Calculated properties

barium iron tantalate (#225) | r2SCAN+rVV10 (remark: not the ground state) | formation enthalpy -3.0 eV per atom
Mn2CoPt9 (P-3m1) | optB88-vdW (remark: not the ground state; doubtful: it includes the strain energy of another functional's geometry) | formation enthalpy -0.2 eV per atom